At the rev-vdW-DF2 level, SiH₂CH₃* → CH₃* + SiH₂* on Si-terminated RhSi(011) (MnP type, lattice parameters b < a < c) (remark: this method missed its lab check) shows an energy barrier for the surface reaction from the adsorbed initial state of 0.80 eV.
At the r2SCAN+rVV10//rev-vdW-DF2 level, cyclo[C(CHCH₃)CHCHCHCHCH]_ads → cyclo[C(CHCH₂)CHCHCHCHCH]_ads + H_ads at the ruthenium (10-11) surface (remark: the same calculation in rev-vdW-DF2 missed its lab check) shows an energy barrier for the surface reaction from the adsorbed initial state of 0.34 eV.
According to RPBE//rev-vdW-DF2, CH₃CH₂CH₂(a) → CH₃CHCH₂(a) + H(a) on the Si-terminated (10-12) face of NbSi₂ has an energy barrier for the surface reaction from the adsorbed initial state of 1.71 eV.
At the r2SCAN+rVV10//rev-vdW-DF2 level, the H-transfer step from adsorbed BHN(CH₃)₂ to the Mo(321) surface, BHN(CH₃)₂* → BN(CH₃)₂* + H* (remark: the same calculation in rev-vdW-DF2 missed its lab check) shows an energy barrier for the surface reaction from the adsorbed initial state of 0.15 eV.
At the RPBE//rev-vdW-DF2 level, the decomposition of adsorbed Mo(OH) to adsorbed MoO and adsorbed H on the silicon-terminated (10-11) face of hexagonal MoSi₂ shows an energy barrier for the surface reaction from the adsorbed initial state of 1.01 eV.
According to RPBE//rev-vdW-DF2, the reaction SiSiSi* → Si2* + Si* on Ir(111) (remark: an adsorbate's atoms are at most weakly bonded to each other; the barrier may be too low, as DFT didn't follow the whole path; a reactant or product has no intact minimum) has an energy barrier for the surface reaction from the adsorbed initial state of 0.39 eV.
According to rev-vdW-DF2, the reaction Pt(Cp)* → Pt(cyclo[CCHCHCHCH])* + H* on Si-terminated PtSi(011) (axes b < a < c) (remark: this method missed its lab check; the barrier may be too low, as DFT didn't follow the whole path) has an energy barrier for the surface reaction from the adsorbed initial state of 0.84 eV.
At the rev-vdW-DF2 level, the dissociation of SiIN(C(CH₃)(NCH₃))(CH₃)* into SiN(C(CH₃)(NCH₃))(CH₃)* and I* on Co/Si-terminated CoSi(100) (remark: this method missed its lab check; an adsorbate has partly split; close to its periodic image, so may depend on the cell's size; the top lies below the separated reactants or products) shows an energy barrier for the surface reaction from the adsorbed initial state of 0.08 eV.